Simulation summary

Q: What does r2SCAN+rVV10 give for a 5-atom Mo cluster on the bare α-MoO<sub>3</sub>(010) surface (lowest-energy 3D or upright configuration) (remark: an atom lies within the surface)?
A: The closest Mo···Mo contact within the cluster is 2.28 angstrom, the shortest bond length to surface O is 1.95 angstrom, the q<sub>B</sub>(cluster) is 5.73 e, the net spin magnetisation of the cluster by Hirshfeld partitioning is 0.0 μ_B and the adhesion energy relative to the free cluster frozen in its supported geometry (positive = bound) is 18.20 eV.

Task: estimate the r2SCAN+rVV10 result for Mo_3/ML-MoS<sub>2</sub> (ML = monolayer) (lowest-energy 3D or upright configuration).
Answer: closest Mo···Mo contact within the cluster 2.07 angstrom, shortest bond length to surface S 2.34 angstrom, q<sub>B</sub>(cluster) 0.96 e, net spin magnetisation of the cluster by Hirshfeld partitioning 0.9 μ_B and adhesion energy relative to the free cluster frozen in its supported geometry (positive = bound) 3.32 eV